compound, system, functional, remark, E_seg vs. substitutional solute in bulk Ir (E_seg < 0: segregation favored) [eV]
F segregant at the Σ11 (113)[1-10] STGB in fcc Ir, "substituting for Ir 1.6 Å from the boundary plane, one solute atom per 0.86 nm²", r2SCAN meta-GGA, this method missed its lab check, -0.19
Cl at the coincidence interface of Ir(111) with TiN(001), "substituting for Ir 1.3 Å from the interface plane, one solute atom per 1.02 nm², matched at 16:11 surface cells, rotated by 4.3°, TiN strained by 3.6% and 0.3%", r2SCAN meta-GGA, "not checked against measurements; an idealized interface, with no sites tried inside the TiN", -2.27